DFT results

Compound	Space group	System	Functional	Result	measured
MnPd	P4/mmm	+0.75% uniaxial strain along [001]	optB86b-vdW	near-Fermi-level density of states (DOS, window half-width ≈ 0.4 eV) 0.545 states/eV per atom; maximum spin magnetic moment on a single atom 3.648 Bohr magnetons; energy difference ΔE with respect to the unstrained lattice 0.248 meV atom⁻¹; tension-positive uniaxial stress 0.835 GPa	unstrained MnPd (CuAuI type, P4/mmm): ordered moment 4.4 μB (for Mn, 298 K, neutron diffraction)
cobalt digermanide	Cmce	-	DFT-PBEsol	near-Fermi-level density of states (DOS, window half-width ≈ 0.4 eV) 0.442 states/eV per atom	-
Ba5Ga5Sn	P-6m2	+1.2% biaxial strain in the (0001) plane	DFT-PBEsol	near-Fermi-level density of states (DOS, window half-width ≈ 0.4 eV) 0.431 states/eV per atom; energy difference ΔE with respect to the unstrained lattice 2.038 meV atom⁻¹; mean biaxial stress (tension positive) 0.806 GPa	-
beta-NbPt3	-	at 10 GPa	DFT-PBEsol	near-Fermi-level density of states (DOS, window half-width ≈ 0.4 eV) 0.505 states/eV per atom	-
WRu6Ti5	Cmmm	on the lattice of WRu6Al5	DFT-PBEsol	near-Fermi-level density of states (DOS, window half-width ≈ 0.4 eV) 0.645 states/eV per atom; shear modulus (VRH average) 132.4 GPa; Young's modulus E in the Hill approximation 348.3 GPa; νH 0.315; speed of sound (longitudinal, polycrystalline) 6.802 km/s; transverse elastic wave velocity in the polycrystal 3.533 km/s	-
VCu2	Cmcm	-	DFT (LDA)	near-Fermi-level density of states (DOS, window half-width ≈ 0.4 eV) 0.962 states/eV per atom	-
MoAu4	C2/m	on the lattice of CrAu4	DFT-PBEsol	near-Fermi-level density of states (DOS, window half-width ≈ 0.4 eV) 0.837 states/eV per atom; maximum spin magnetic moment on a single atom 1.317 Bohr magnetons	-
SrCu4Sn2	I4/mcm	+2.4% biaxial strain in the (001) plane, other dimensions held	DFT-PBEsol	near-Fermi-level density of states (DOS, window half-width ≈ 0.4 eV) 0.307 states/eV per atom; mean biaxial stress (tension positive) 3.862 GPa	-